bare (0001) face of ruthenium, reaction HfCl4 → HfCl3* + Cl* at a full inhibitor layer of 1-octanethiol (bound by OctSH → C8H17S* + ½ H2; 5.7 per nm²), 1.57 nm² periodic slab model | r²SCAN+rVV10 (remark: not checked against measurements; the top may be a constrained point on the way into the layer) | ΔE‡ relative to the separated reactants 2.79 eV | ETS(inhibited) − ETS(uninhibited), each at its best site 5.61 eV
amorphous HfO2 with 6.7 OH per 100 Å² of surface, reaction [C2H3O2]* + HfCpCl3 → Cl* + [C2H3O2]Hf(C5H5)Cl2* (HfCpCl3 = trichloro(cyclopentadienyl)hafnium) at a full inhibitor layer of acetic acid (bound by AcOH + OH* → C2H3O2* + H2O; 6.7 per nm²), less one molecule per cell,, 1.19 nm² periodic slab model | rev-vdW-DF2//r²SCAN+rVV10 (remark: not checked against measurements; an unconfirmed saddle; one patch of a glass that a learned potential made; other bonds change too) | ΔE‡ relative to the separated reactants 0.31 eV | transition-state energy relative to the adsorbed state 1.26 eV
bare (111) face of copper, reaction Cu(hfac)2 → Cu(hfac)* + hfac* (Cu(hfac)2 = bis(hexafluoroacetylacetonato)copper) at a full inhibitor layer of aniline (bound by aniline → C6H6N* + ½ H2; 5.4 per nm²), 1.48 nm² periodic slab model | rev-vdW-DF2//r²SCAN+rVV10 (remark: not checked against measurements; a lower path may exist; an inhibitor lifts off the surface, over an unknown barrier; from a constrained structure, not a true saddle; includes a rearrangement of the surface; the inhibitors move aside, over an unknown barrier) | ΔE‡ relative to the separated reactants 5.94 eV | ETS(inhibited) − ETS(uninhibited), each at its best site 7.27 eV
bare W(110), reaction Si(OH)(OtBu)3 → Si(OtBu)3* + OH* (Si(OH)(OtBu)3 = tris(tert-butoxy)(hydroxy)silane) at a full inhibitor layer of butanethiol (bound by BuSH → C4H9S* + ½ H2; 6.1 per nm²), 1.48 nm² cell | r²SCAN+rVV10 (remark: not checked against measurements; a surface atom is drawn up, over an unknown barrier; from a constrained structure, not a true saddle; its electronic state is in doubt) | ΔE‡ relative to the separated reactants 9.54 eV | transition-state energy relative to the adsorbed state 10.18 eV | ETS(inhibited) − ETS(uninhibited), each at its best site 11.50 eV
amorphous SiO2 with 4.1 OH per 100 Å² of surface, reaction O-[C6H15Si]* + HfCl4 → O-HfCl3* + [C6H15Si]Cl at a full inhibitor layer of (tert-butyl)(dimethylamino)dimethylsilane (bound by SiMe2(tBu)(NMe2) + H* → SiC6H15* + C2H7N; 2.1 per nm²), 1.45 nm² periodic slab model | HSE06-D3(BJ)//r²SCAN+rVV10 (remark: not checked against measurements; one patch of a glass that a learned potential made; the slab has a lower form) | ΔE‡ relative to the separated reactants 1.62 eV | transition-state energy relative to the adsorbed state 2.46 eV | ΔE, separated reactants → adsorbed products -0.27 eV | energy of the separated products relative to the separated reactants -0.14 eV
clean TiN(100) surface, reaction [C4H9S]* + GaCl3 → Cl* + [C4H9S]GaCl2 at a full inhibitor layer of butanethiol (bound by BuSH → C4H9S* + ½ H2; 5.6 per nm²), 1.78 nm² periodic slab model | optB88-vdW//r²SCAN+rVV10 (remark: not checked against measurements; from a constrained structure, not a true saddle; the reference layer relaxed to a lower form; the top may be a constrained point on the way into the layer) | ΔE‡ relative to the separated reactants 0.99 eV